electron-attachment-induced fragmentation of vapor-phase SeOCl into SeCl⁻ and neutral O by PBE0-D3(BJ)//ωB97X-D3(BJ) (remark: not checked against measurements) => reaction threshold energy from thermochemistry at 0 K 1.61 eV
gas-phase dissociative electron attachment e⁻ + Rh(C5Me5)(CO)2 → Rh(CO)2 + C5Me5⁻ by PBE0-D3(BJ)//ωB97X-D3(BJ) (remark: not checked against measurements) => reaction threshold energy from thermochemistry at 0 K 2.40 eV